compound; space group; theory; result
Ta2W2VC5; I4/mmm; DFT-r2SCAN; electronic DOS in a window of about ±0.4 eV centered on the Fermi energy 0.461 states/eV per atom
RuCo2Rh3Al6; Pmm2; DFT-HSE06; calculated energy band gap 0.0 eV